aqueous cleavage of the Si-O bond of SiH(OH)2-OSiH3 (a cluster model of hydrogen silsesquioxane) by acid hydrolysis with H3O⁺, 3 further explicit waters, etchant at 1 mol/L, associative path / DLPNO-CCSD(T)/CBS//B3LYP-D4 plus ωB97M-V/SMD solvation (remark: this method missed its lab check; the change with temperature is unreliable; probably too high, as the hydronium must stay beside the bond) / log10 of the Eyring rate per bond in s⁻¹ (80 °C, 1 mol/L of etchant): -2.0 / log10 of the Eyring rate per bond in s⁻¹ (160 °C, 1 mol/L of etchant): -1.1